{"formula": "sapphire (Al2O3)", "case": "hydrogen interstitial defect, lowest-energy configuration for each charge state", "xc": "HSE06 hybrid DFT", "remark": "not checked against measurements", "ΔV_rel (q = -1, EF = EV) [Å^3]": 5.2, "relaxation volume for q = -1, EF at the CBM [Å^3]": -3.0, "linear strain dependence of the formation energy under in-plane biaxial tension on (001), defect charge -1, Fermi level pinned at the valence band edge [meV/%]": -360, "strain derivative of the defect formation energy under uniaxial tension along [100], charge state -1, Fermi level at the VBM [meV/%]": -126}
{"formula": "β-Si3N4", "sg": "P6_3/m", "case": "nitrogen vacancy neighboring a phosphorus atom occupying a nitrogen lattice site, in the most stable geometry along its diffusion pathway", "xc": "r2SCAN meta-GGA", "remark": "a rival form or path lies close; not checked against measurements", "ΔV_rel (q = +1, EF = EV) [Å^3]": 8.6, "relaxation volume for q = +1, EF at the CBM [Å^3]": 10.9}
{"formula": "monoclinic HfO2", "sg": "P21/c", "case": "interstitial H next to interstitial O, in its lowest form at each charge", "xc": "DD-r2SCAN", "remark": "the pair may not be bound; not checked against measurements", "ΔV_rel (q = +2, EF = EV) [Å^3]": 8.2, "relaxation volume for q = +2, EF at the CBM [Å^3]": 10.7}
{"formula": "wurtzite GaN", "case": "manganese atom occupying a gallium lattice site, lowest-energy configuration for each charge state", "xc": "HSE06 hybrid DFT", "remark": "not checked against measurements", "ΔV_rel (q = +1, EF = EV) [Å^3]": -0.2, "relaxation volume for q = +1, EF at the CBM [Å^3]": 5.9, "linear strain dependence of the formation energy under in-plane biaxial tension on (001), defect charge +1, Fermi level pinned at the valence band edge [meV/%]": -55, "dE_f/dε for uniaxial stress ∥ [100] (ε > 0 in tension, q = +1, EF = E_VBM, min. over orientations) [meV/%]": -36, "maximum strain derivative of the defect formation energy over orientations, uniaxial tension along [100], charge state +1, Fermi level at the VBM [meV/%]": 16}